Simulation summary

When monoclinic HfPtSe4 in P2/m is calculated with r²SCAN+D3(BJ), the electron effective mass is 0.34 electron masses.

When tetragonal YScInN3 in I4mm is calculated with r²SCAN (remark: doubtful), the electron effective mass is 0.34 electron masses.

We ran r²SCAN on trigonal ZnCdSe2 in P3m1 (+3.6% biaxial strain in the (0001) plane) and found that its electron effective mass is 0.10 electron masses.

We ran GGA-PBE on tetragonal ZrHfO4 in P-4m2 (at 6 GPa) and found that its electron effective mass is 0.85 electron masses.

When WMoTe4 in P-3m1 (+1.6% biaxial strain in the (0001) plane) is calculated with DFT-LDA (remark: doubtful), the electron effective mass is 0.54 electron masses.

We ran r²SCAN on příbramite (CuSbSe2) in Pnma (-1.5% biaxial strain in the (001) plane) and found that its electron effective mass is 0.49 electron masses.

When monoclinic Ga8PAs7 in Cm (+1.8% shear strain between [001] and [010]) is calculated with PBE+D3(BJ) (remark: doubtful: the gap is so narrow that the bands may be inverted), the electron effective mass is 0.02 electron masses.

We ran GGA-PBEsol on monoclinic GaAlAs2 in Cm (+1.6% uniaxial strain along [100]) and found that its electron effective mass is 0.07 electron masses.